First-principles data

DyMgAg (P-62m) / r2SCAN / average atomic basin volume of dysprosium from Bader analysis 20.4 Å³ / average atomic basin volume of magnesium from Bader analysis 9.2 Å³ / average atomic basin volume of silver from Bader analysis 40.0 Å³
PbGdCuS3 (Cmcm) / r2SCAN / CBM effective mass 1.00 m₀
PtFeSbO₆ (P3̄1c) / r2SCAN+U / splitting between the top valence band and the next same-spin band 0.07 eV
C₈H₇ClO₂Ru (P2₁/c) / r2SCAN+rVV10 / shortest H–C distance 1.08 Å / shortest C–O distance 1.15 Å / distance between nearest carbon atoms 1.42 Å / shortest Ru–C distance 1.86 Å / shortest Ru–Cl distance 2.41 Å
C₈H₈I₂ (P2₁/c) / r2SCAN+rVV10 shifted to the HSE06 gap / index of refraction at 589 nm for light polarized 38° from the c-axis 1.88 / refractive index n along [010] at λ = 589 nm 1.89 / real part of the refractive index at 589 nm with the electric field 27° off the a axis 2.45
Cs3Sc2US6 (C2/m) / r2SCAN+rVV10 / average Cs Bader charge 0.77 e / average Sc Bader charge 1.88 e / average U Bader charge 1.98 e / average S Bader charge -1.34 e
LiCaPO4 (P31c) / r2SCAN / rigidity modulus 41.9 GPa / elastic modulus (E) 96.3 GPa / Poisson's ratio (μ) 0.15 / ρ_calc 2.91 g/cc / bulk modulus 42.4 GPa / elastic anisotropy index Aᵁ 0.48
Cu3Mo2O8(OH)2 (P-1) / r2SCAN / dE_g/dP -28.5 meV/GPa / theoretical change in band gap per unit volumetric strain 1.04 eV / theoretical volume deformation potential of the minimum direct band gap 1.04 eV / d(log moment)/d(log volume) -0.02 / bulk modulus 36.5 GPa
β-quartz BeF₂ / r2SCAN / DOS effective mass m_d* of the conduction band 0.67 m₀ / 300 K effective density of conduction-band states N_C 1.4e+19 per cm³ / CB1–CB2 separation 3.84 eV / hole effective mass m_h* 9.2 m₀ / density of states effective mass of holes 19 m₀ / effective valence band density of states (300 K) 2.1e+21 per cm³
Sn₂Pd₄ScY (R3̄m) / r2SCAN / number of electrons in occupied 4d states per Y atom 2.0 / band center ε_4d − E_F of occupied Y states -2.79 eV / number of electrons in occupied 3d states per Sc atom 1.7 / band center ε_3d − E_F of occupied Sc states -2.65 eV / number of electrons in occupied 4d states per Pd atom 9.3 / band center ε_4d − E_F of occupied Pd states -3.36 eV
Au₅Ag₂Cu₂ (C2/m) / r2SCAN / interband ε_2 averaged over 800–2500 nm 23
AgNaSe (Pnma) / HSE06 / theoretical E_gap 0.81 eV
C₆H₄Br₂S (P2₁/c) / HSE06 / theoretical lowest direct bandgap 3.42 eV / theoretical E_gap with SO coupling 3.41 eV
Ga₄Ni₂Zr (Pnma) / r2SCAN / ρ × λ (worst axis) 90.0 ×10⁻¹⁶ Ω m²
VP₂O₇ (P1̄) / r2SCAN+U / effective valence band density of states (300 K) 4.3e+20 per cm³ / splitting between the top valence band and the next same-spin band 0.06 eV / depth of the opposite-spin valence-band top below the VBM 1.23 eV
C₁₀H₁₁NO₃S (P1̄) / r2SCAN + spin-orbit coupling / bandgap (r2SCAN, SOC included) 3.70 eV
Au₃CuSc₄ (R3̄m) / r2SCAN / reflectance (λ = 450 nm) 28 % / reflectance (λ = 550 nm) 30 % / reflectance (λ = 633 nm) 49 % / reflectance (λ = 650 nm) 52 %
RuTi₆As₂ (P6̄2m) / r2SCAN / reflectance (λ = 450 nm) 48 % / reflectance (λ = 550 nm) 53 % / reflectance (λ = 633 nm) 60 % / reflectance (λ = 650 nm) 60 %
Y3Ge2S (Immm) / r2SCAN / small-sphere absorption in water over the 400–700 nm range 20 μm²/μm³ / small-sphere absorption in water over the 700–1350 nm range 11 μm²/μm³
Cs2SeCl4 (I4/mmm) / r2SCAN + spin-orbit coupling / valence-band spin splitting Δ_v 0.00 meV / VB spin-splitting coefficient α 0.00 eV Å / conduction-band spin splitting 0.00 meV / spin-splitting strength α in the conduction band 0.00 eV Å
Rb₃EuP₂O₈ (P3̄m1) / r2SCAN / onset of opposite-spin states below the top of the valence band 0.20 eV / opposite-spin conduction band edge above the CBM 3.96 eV
Ga2VO4 (Imma) / HSE06 / theoretical lowest direct bandgap 0.87 eV
VLiRbCl₆ (P312) / r2SCAN+U+rVV10 / effective valence band density of states (300 K) 3.4e+20 per cm³ / splitting between the top valence band and the next same-spin band 0.43 eV / depth of the opposite-spin valence-band top below the VBM 0.55 eV
In₁₂CuLa₄ (Im3̄m) / r2SCAN / principal component of the electric field gradient at the lanthanum site 5.47 ×10²¹ V/m² / EFG asymmetry (La) 0.00 / magnitude of e²qQ/h at the La site 27.2 MHz / highest nuclear quadrupole resonance frequency of lanthanum 5.84 MHz / principal component of the electric field gradient at the copper site 0.00 ×10²¹ V/m²
TiSrSi₂O₇ (Cmcm) / r2SCAN / elastic tensor component C44 30.9 GPa / elastic tensor component C55 79.5 GPa / elastic tensor component C66 17.5 GPa
Co₂EuSi₂ (I4/mmm) / r2SCAN / small-sphere absorption in water over the 400–700 nm range 18 μm²/μm³ / small-sphere absorption in water over the 700–1350 nm range 7.6 μm²/μm³
PdGeS₃ (Cmc2₁) / r2SCAN+rVV10 / CBM effective mass 1.50 m₀
La2Au4SnSb (P-3m1) / r2SCAN / number of electrons in occupied 5s states per Sn atom 1.5 / band center ε_5s − E_F of occupied Sn states -7.20 eV / number of electrons in occupied 5p states per Sn atom 3.0 / band center ε_5p − E_F of occupied Sn states -2.51 eV / number of electrons in occupied 5s states per Sb atom 1.7 / band center ε_5s − E_F of occupied Sb states -9.31 eV
Cu₂Ti₃Sc (P4mm) / r2SCAN / number of electrons in occupied 3d states per Sc atom 2.0 / band center ε_3d − E_F of occupied Sc states -1.25 eV / number of electrons in occupied 3d states per Ti atom 3.0 / band center ε_3d − E_F of occupied Ti states -1.31 eV / number of electrons in occupied 3d states per Cu atom 9.7 / band center ε_3d − E_F of occupied Cu states -3.45 eV
ZrHgTeO₆ (P3̄1c) / r2SCAN shifted to the HSE06 gap / ordinary refractive index at 589 nm 2.15 / refractive index n in the crystallographic c direction at λ = 589 nm 2.06
Al₂SrSi₂ (P3̄m1) / r2SCAN / mean atomic volume 22.6 Å^3/atom
Sb₂O₂S (P2₁/m) / r2SCAN+rVV10 / formation enthalpy -0.96 eV atom⁻¹